First-principles data

* interstitial O near the interface of amorphous HfO2 on amorphous Al2O3, 4.9 Å into the amorphous Al2O3 from interface 1, bonded to 2 Al + 1 O at charge 0, bonded to 3 Al at charge -2: TASK (remark: one site in one model; the defect moves or rebonds away from this site; not converged with the cell's size; its depth differs with its charge; the same calculation in HSE06 missed its lab check) Fermi level above the amorphous HfO₂ VBM at which charge states 0 and -2 have equal formation energy 1.37 eV